Computed values

[DFT (LDA)] (110)-oriented Ru3Ni surface [Cmc21], slab thickness = 13.5 Å: density of states N(E) averaged over approximately EF ± 0.2 eV = 1.323 states/eV per atom
[DFT-PBE] (110)-oriented FePt2Ni surface [P4/mmm], slab thickness = 3.8 Å: density of states N(E) averaged over approximately EF ± 0.2 eV = 1.333 states/eV per atom, spin polarisation in the vicinity of the Fermi level = -63.16 %, largest atomic spin magnetic moment = 3.193 Bohr magnetons
[DFT-PBE] hcp elemental cadmium [P63/mmc]: density of states N(E) averaged over approximately EF ± 0.2 eV = 0.220 states/eV per atom, mean Fermi velocity ⟨vF⟩ = 14.26 10⁵ m/s
[DFT (LDA)] (001)-oriented diiron arsenide surface [P4/nmm], slab thickness = 11.5 Å: density of states N(E) averaged over approximately EF ± 0.2 eV = 0.842 states/eV per atom, spin polarisation in the vicinity of the Fermi level = -51.10 %, largest atomic spin magnetic moment = 2.341 Bohr magnetons
[DFT-PBEsol] rutile tungsten(IV) oxide [P42/mnm]: density of states N(E) averaged over approximately EF ± 0.2 eV = 0.241 states/eV per atom
[DFT-r2SCAN] TaWMo, thin (100)-oriented layer, around 8 Å in thickness, indices relative to the ordered structure's axes, outermost Mo exchanged for Re: density of states N(E) averaged over approximately EF ± 0.2 eV = 0.952 states/eV per atom
[DFT-PBE] (0001)-oriented corundum-type dititanium trioxide surface, slab thickness = 7.0 Å: density of states N(E) averaged over approximately EF ± 0.2 eV = 1.262 states/eV per atom
[DFT (LDA)] CaBGeP, thin (100)-oriented layer, around 8 Å in thickness, indices relative to the ordered structure's axes, outermost Ge exchanged for Si: density of states N(E) averaged over approximately EF ± 0.2 eV = 0.253 states/eV per atom
[DFT-r2SCAN] (10-11)-oriented aluminium surface [R-3m], slab thickness = 17.5 Å: density of states N(E) averaged over approximately EF ± 0.2 eV = 0.245 states/eV per atom
[r²SCAN+D3(BJ)-ATM] NbMoSe4 [Cm], nanosheet, layer count 1: density of states N(E) averaged over approximately EF ± 0.2 eV = 0.543 states/eV per atom
[DFT-PBEsol] HfRuTiN3 [Imm2]: density of states N(E) averaged over approximately EF ± 0.2 eV = 0.383 states/eV per atom
[DFT-PBEsol] B19 WIr [Pmma], (001) surface, 9.7 Å film: density of states N(E) averaged over approximately EF ± 0.2 eV = 0.849 states/eV per atom
[DFT-r2SCAN] AgAl3, (11-20) film, about 10 Å thick: density of states N(E) averaged over approximately EF ± 0.2 eV = 0.408 states/eV per atom
[DFT-PBEsol] (110)-oriented face-centered cubic elemental lithium surface, slab thickness = 9.2 Å: density of states N(E) averaged over approximately EF ± 0.2 eV = 0.576 states/eV per atom
[DFT-PBEsol] orthorhombic platinum monogermanide: density of states N(E) averaged over approximately EF ± 0.2 eV = 0.243 states/eV per atom
[DFT-PBEsol] (11-20)-oriented Cs2TiPCl surface [P-6m2], slab thickness = 8.5 Å: density of states N(E) averaged over approximately EF ± 0.2 eV = 0.495 states/eV per atom, spin polarisation in the vicinity of the Fermi level = 1.79 %, largest atomic spin magnetic moment = 0.641 Bohr magnetons
[DFT-PBE] (11-20)-oriented AuNiPdSn surface [P3m1], slab thickness = 8.0 Å: density of states N(E) averaged over approximately EF ± 0.2 eV = 0.572 states/eV per atom
[DFT-PBE] (11-20)-oriented ordered Hf0.5Ti0.5N surface [P-6m2], slab thickness = 7.6 Å: density of states N(E) averaged over approximately EF ± 0.2 eV = 0.604 states/eV per atom
[r²SCAN+D3(BJ)] (10-11)-oriented indium metal surface [R-3m], slab thickness = 8.6 Å (remark: doubtful): density of states N(E) averaged over approximately EF ± 0.2 eV = 0.476 states/eV per atom
[DFT-PBE] zirconium, thin (10-11)-oriented layer, roughly 10 angstroms thick: density of states N(E) averaged over approximately EF ± 0.2 eV = 1.516 states/eV per atom
[DFT-PBEsol] ordered Ta0.25Nb0.75 [Fm-3m]: density of states N(E) averaged over approximately EF ± 0.2 eV = 1.503 states/eV per atom, mean Fermi velocity ⟨vF⟩ = 5.242 10⁵ m/s
[DFT-r2SCAN] FePtNi [P3m1]: density of states N(E) averaged over approximately EF ± 0.2 eV = 0.758 states/eV per atom, mean Fermi velocity ⟨vF⟩ = 4.483 10⁵ m/s, spin polarisation in the vicinity of the Fermi level = -58.48 %, largest atomic spin magnetic moment = 3.054 Bohr magnetons
[DFT (LDA)] MnSe2 [Pa-3], (001) surface, 5.8 Å film (remark: not the ground state; doubtful): density of states N(E) averaged over approximately EF ± 0.2 eV = 0.289 states/eV per atom, spin polarisation in the vicinity of the Fermi level = -78.52 %
[DFT-PBE] (11-20)-oriented CoNiGeSi3 surface [R3m], slab thickness = 5.8 Å: density of states N(E) averaged over approximately EF ± 0.2 eV = 0.642 states/eV per atom
[DFT (LDA)] (100)-oriented FeB-type titanium monosilicide surface, slab thickness = 16.3 Å: density of states N(E) averaged over approximately EF ± 0.2 eV = 0.506 states/eV per atom
[DFT (LDA)] (100)-oriented beta-elemental tin surface, slab thickness = 14.8 Å: density of states N(E) averaged over approximately EF ± 0.2 eV = 0.582 states/eV per atom
[optB88-vdW] (010)-oriented WTiO4 surface [Cmmm], slab thickness = 3.4 Å: density of states N(E) averaged over approximately EF ± 0.2 eV = 0.716 states/eV per atom
[DFT-PBE] Zr4AlPb [P-6m2]: density of states N(E) averaged over approximately EF ± 0.2 eV = 0.822 states/eV per atom
[DFT (LDA)] nickel diantimonide [Pnnm]: density of states N(E) averaged over approximately EF ± 0.2 eV = 0.405 states/eV per atom
[DFT-r2SCAN] (101)-oriented ThCr2Si2-type BaRu2As2 surface, slab thickness = 7.9 Å: density of states N(E) averaged over approximately EF ± 0.2 eV = 0.812 states/eV per atom
[DFT-PBEsol] Fe2O3 [R-3c]: density of states N(E) averaged over approximately EF ± 0.2 eV = 0.791 states/eV per atom, spin polarisation in the vicinity of the Fermi level = -98.51 %, largest atomic spin magnetic moment = 0.939 Bohr magnetons; vs experiment: Fe2O3 (α, R-3c): ordered moment = 4.9 μB (for Fe, 4.2 K)
[DFT-PBE] TiCu [P4/mmm]: density of states N(E) averaged over approximately EF ± 0.2 eV = 1.051 states/eV per atom, mean Fermi velocity ⟨vF⟩ = 4.221 10⁵ m/s